According to r²SCAN+rVV10, K2NaReH6 (Fm-3m) has a net spin moment of 0.00 Bohr magnetons per atom.

According to r²SCAN+rVV10, silver copper sulfide (AgCuS) (No. 63) has a net spin moment of 0.00 Bohr magnetons per atom.